Computed values

An O atom (in C4FeO4; bonded to C; one of 4 alike) of the adsorbed product of the step Fe(CO)5 → Fe(CO)4* + CO on β-Si₃N₄ (0001) with surface densities of 6.0 nm⁻² for NH₂ and 6.0 nm⁻² for NH (θ = 0.67 nm⁻²) was studied in r2SCAN on r2SCAN+rVV10 geometries (remark: the product may have lower forms; less sure, as electrons probably drifted into a level that the hole pulls down), where its final-state partial charge on O from Bader analysis, including the charge of the core hole equals -0.71 e and its extra electrons in the adsorbate's Bader volumes with the core hole relative to the ground state (overestimate of charge transfer) equals 0.17.
Within r2SCAN on r2SCAN+rVV10 geometries, a surface O atom (bonded to 2 Hf; accepting an H bond from N; 0.1 Å below the adsorbate-free surface's top heavy atom) beside reacted Zr(NMe2)4 (turned into C8H26N4Zr (with H2 from the slab, on O)) on hydroxylated monoclinic HfO2(001), with 7.6 bridging OH per nm² (coverage 0.95 per nm²) (remark: other products may be lower) is found to have an atoms-in-molecules (AIM) charge on O in the ground state of -1.27 e and a final-state partial charge on O from Bader analysis, including the charge of the core hole of -0.77 e.